## YNbO4 (P2/c)
DFT-PBEsol results
mean distance from Nb to its 4 nearest neighbours: 1.912 Å